Simulation summary

compound & symmetry & case & theory & result \\
\hline
tetragonal MgCoB & P4/nmm & - & r²SCAN & near-Fermi-level density of states (DOS, window half-width ≈ 0.2 eV) 0.210 states/eV per atom; direction-averaged ωp 3.956 eV; intraband plasma energy for polarisation parallel to the basal plane 4.368 eV; intraband plasma frequency ωp (E ∥ c) 2.964 eV; ρ × λ (directional average) 19.15 10⁻¹⁶ Ω m²; basal-plane ρλ 16.56 10⁻¹⁶ Ω m² \\
LaSi & Pnma & on the lattice of ZrSi & r²SCAN & near-Fermi-level density of states (DOS, window half-width ≈ 0.2 eV) 0.670 states/eV per atom \\